First-principles data

compound & space group & system & expt. & theory & net moment [μB per atom] \\
\hline
half-Heusler GdPtSb & - & - & - & DFT-PBE & 2.33 \\
CrTiN2 & P4/mmm & -3% uniaxial strain along [001], other dimensions held & - & DFT-PBE & 0.60 \\
monoclinic CuMn$_{2}$BiSe$_{4}$ & Cm & [010] axis strained uniaxially by +1% & - & DFT-PBEsol & 0.00 \\
D03 Fe3Ga & Fm-3m & spins alternating (110) planes & - & revPBE & 0.00 \\
monoclinic SrMn$_{2}$O$_{4}$ & C2/c & - & - & WC & 0.00 \\
tetragonal CrFeZnIn & P4mm & - & - & PBE+rVV10L & 1.30 \\
Mn3S4 & Fd-3m & - & - & PW91 & 0.42 \\
monoclinic BiFe$_{2}$SbO$_{6}$ & Cm & biaxial ε$_{∥}$ = -1%, (100) plane & - & PW91 & 0.99 \\
Fe & I4/mmm & +4.5% shear strain between [100] and [001] & Fe (bct, I4/mmm): saturation moment per atom 2.2 μB (40 K, 0.8 nm film on MgO(001), Au capped, polarised neutron reflection) & DFT-PBEsol & 0.00 \\
orthorhombic VCo$_{2}$NiSi$_{2}$ & Pmc2$_{1}$ & - & - & DFT-PBEsol & 0.29 \\
monoclinic HfVO$_{4}$ & P2$_{1}$ & FM & - & mBJ & 0.17 \\
Ce2Al2GeSi & Imm2 & -1% uniaxial strain along [001] & - & DFT-PBE & 0.31 \\